When ScN (Fm-3m) is measured, the formation enthalpy is -67.5 kcal/mol. When h-scandium(III) nitride (No. 194) is calculated with SevenNet-0 (machine-learned potential), the heat of formation is -1.84 eV per atom. We ran SCAN on a sheet of Ge4Te3S and found that its electron affinity is 3.53 eV. When the (100) surface of HfSnO4 (P-421m) (9.7 Å film) is calculated with r2SCAN, the computed minimum vertical band gap is 2.869 eV. We ran PBE on a sodium orthothiostannate(001) slab (No. 114) (3.5 Å film) and found that its electron affinity is 3.49 eV. When the (100) surface of BaZnOS (Cmcm) (5.9 Å film) is calculated with HSEsol, the VBM depth below vacuum is 5.40 eV. When neutral Cu at an interstitial site in H3 I1 Sr2 (No. 164) (24-atom cell, from the pure elements) is calculated with r2SCAN+D3(BJ) (remark: doubtful: it includes the strain energy of another functional's geometry), the energy of formation is 2.83 eV. When a two-dimensional (2D) nanosheet of S1 Se1 W1 is calculated with HSE06, the computed maximum gap around the Fermi energy is 2.264 eV and the computed occupied-unoccupied gap is 2.264 eV. We ran PET-OMAD-S (machine-learned potential) on Nb1 O10 Ta2 V1 (No. 6) and found that its cell volume per atom is 16.8 Å³/atom.